1. amorphous SiO2 with 4.1×10¹⁴ OH/cm², reaction O-H* + HfCl4 → O-HfCl3* + HCl at a full inhibitor layer of 1,3-diisopropylimidazol-2-ylidene (bound by IiPr + H* → C9H17N2*; 0.7 per nm²), cell footprint 1.45 nm²: r2SCAN+rVV10 (remark: one patch of a glass that a learned potential made; the slab has a lower form) reacting H-Cl distance at the transition state 1.38 Å, reacting Hf-O distance at the transition state 2.07 Å, reacting O-H distance at the transition state 1.54 Å, reacting Hf-Cl distance at the transition state 3.00 Å